{"formula": "V4Ga2N", "sg": "No. 141", "xc": "r2SCAN", "plasma frequency [eV]": 1.99, "rms Fermi velocity [×10⁵ m/s]": 2.09, "resistivity times mean free path [×10⁻¹⁶ Ω m²]": 28.3, "lowest plasma frequency [eV]": 1.49, "highest plasma frequency [eV]": 2.20, "resistivity times mean free path along best axis [×10⁻¹⁶ Ω m²]": 23.4}
{"formula": "La2AlSn", "sg": "No. 11", "xc": "r2SCAN", "plasma frequency [eV]": 2.38, "rms Fermi velocity [×10⁵ m/s]": 4.05, "resistivity times mean free path [×10⁻¹⁶ Ω m²]": 37.0, "lowest plasma frequency [eV]": 1.53, "highest plasma frequency [eV]": 3.37, "resistivity times mean free path along best axis [×10⁻¹⁶ Ω m²]": 18.7}
{"formula": "La3Au3Si2", "sg": "Cmcm", "xc": "r2SCAN", "plasma frequency [eV]": 2.11, "rms Fermi velocity [×10⁵ m/s]": 2.98, "resistivity times mean free path [×10⁻¹⁶ Ω m²]": 34.8, "lowest plasma frequency [eV]": 1.65, "highest plasma frequency [eV]": 2.55, "resistivity times mean free path along best axis [×10⁻¹⁶ Ω m²]": 25.1}
{"formula": "MnFe3Pt12", "sg": "No. 123", "xc": "r2SCAN", "plasma frequency [eV]": 4.30, "rms Fermi velocity [×10⁵ m/s]": 3.64, "resistivity times mean free path [×10⁻¹⁶ Ω m²]": 10.5, "lowest plasma frequency [eV]": 3.66, "highest plasma frequency [eV]": 4.59, "resistivity times mean free path along best axis [×10⁻¹⁶ Ω m²]": 9.34}
{"formula": "Y4InSnN", "sg": "Cmcm", "xc": "r2SCAN", "plasma frequency [eV]": 1.09, "rms Fermi velocity [×10⁵ m/s]": 3.42, "resistivity times mean free path [×10⁻¹⁶ Ω m²]": 156, "lowest plasma frequency [eV]": 0.95, "highest plasma frequency [eV]": 1.32, "resistivity times mean free path along best axis [×10⁻¹⁶ Ω m²]": 121}
{"formula": "SrSnAs", "sg": "No. 129", "xc": "r2SCAN+rVV10", "plasma frequency [eV]": 4.04, "rms Fermi velocity [×10⁵ m/s]": 8.00, "resistivity times mean free path [×10⁻¹⁶ Ω m²]": 27.1, "lowest plasma frequency [eV]": 1.97, "highest plasma frequency [eV]": 4.75, "resistivity times mean free path along best axis [×10⁻¹⁶ Ω m²]": 20.7}
{"formula": "Rh2Sn5", "sg": "C2/c", "xc": "r2SCAN", "plasma frequency [eV]": 3.89, "rms Fermi velocity [×10⁵ m/s]": 5.42, "resistivity times mean free path [×10⁻¹⁶ Ω m²]": 19.5, "lowest plasma frequency [eV]": 3.21, "highest plasma frequency [eV]": 4.67, "resistivity times mean free path along best axis [×10⁻¹⁶ Ω m²]": 14.6}
{"formula": "LaPtAuGa2", "sg": "P4/nmm", "xc": "r2SCAN", "plasma frequency [eV]": 4.40, "rms Fermi velocity [×10⁵ m/s]": 5.54, "resistivity times mean free path [×10⁻¹⁶ Ω m²]": 14.7, "lowest plasma frequency [eV]": 1.77, "highest plasma frequency [eV]": 5.24, "resistivity times mean free path along best axis [×10⁻¹⁶ Ω m²]": 10.4}